rubidium silicide (P3m1, no. 156)
functional: MACE-MPA-0 (machine-learned potential)
remark: doubtful: it includes the strain energy of another functional's geometry
energy of formation: 0.1 eV per atom

Ge2La2NbZr (Immm, no. 71)
functional: r2SCAN meta-GGA
energy of formation: -0.7 eV per atom

BaAu2SnTe4 (I222)
functional: DFT-LDA
remark: doubtful: it includes the strain energy of another functional's geometry
energy of formation: -0.4 eV per atom

Ge3NbSiTi (C2, no. 5)
functional: GGA-PBEsol
energy of formation: -0.5 eV per atom

Ba6Ge3Pb2Sn (C2, no. 5)
functional: r2SCAN meta-GGA
energy of formation: -0.7 eV per atom

NaFeS2 (C2/m)
functional: r2SCAN meta-GGA
remark: not the ground state; doubtful
energy of formation: -0.6 eV per atom

AuBrClINa4 (P2/m, no. 10)
functional: r2SCAN meta-GGA
energy of formation: -1.4 eV per atom

HSY (P-6m2, no. 187)
functional: RPA@r²SCAN
energy of formation: -1.8 eV per atom

Ga5O4Y3 (C2, no. 5)
functional: HSE06 hybrid DFT
energy of formation: -1.6 eV per atom

HfRuY4 (P4/mmm, no. 123)
functional: r2SCAN meta-GGA
energy of formation: -0.1 eV per atom

CsVN2 (Fd-3m)
functional: r²SCAN+D3(BJ)-ATM+SOC
energy of formation: -1.0 eV per atom

Nb2O8ScY (I-4, no. 82)
functional: MACE-MPA-0 (machine-learned potential)
energy of formation: -3.2 eV per atom

lithium zinc phosphide (P4/nmm, no. 129)
functional: r2SCAN meta-GGA
energy of formation: -0.6 eV per atom

BaHfP2 (R-3m, no. 166)
functional: vdW-DF-C09
energy of formation: -1.3 eV per atom

KLa2TaS4O2 (P-1)
functional: HSE06 hybrid DFT
remark: doubtful: it includes the strain energy of another functional's geometry
energy of formation: -2.3 eV per atom

LaNi2Sb2Sr (P-3m1, no. 164)
functional: r2SCAN meta-GGA
energy of formation: -0.9 eV per atom

CdMgSTe (Cm, no. 8)
functional: GGA-PBEsol
energy of formation: -0.8 eV per atom

CsRbTeF6 (P3)
functional: r²SCAN+rVV10
remark: doubtful: it includes the strain energy of another functional's geometry
energy of formation: -2.7 eV per atom

BrCaCl5Pb2 (Cm, no. 8)
functional: r²SCAN+rVV10
energy of formation: -1.8 eV per atom

Ta2MoGa (P4/mmm)
functional: SG4
energy of formation: -0.2 eV per atom

HgP2 (Pna21, no. 33)
functional: r2SCAN meta-GGA
energy of formation: 0.0 eV per atom

tetraarsenic pentasulfide (P21, no. 4)
functional: PET-OMAD-S+D3(BJ) (machine-learned potential)
energy of formation: -0.1 eV per atom

Co2NiPt5 (I4/mmm, no. 139)
functional: GGA-PBEsol
energy of formation: -0.1 eV per atom

Zr2As (I4/mmm)
functional: MS-B86bl
energy of formation: -1.0 eV per atom